First-principles data

InWO₄ (indium tungsten oxide) in Pnma, compare: mixture by DFT-LDA → theoretical LDA band gap 2.19 eV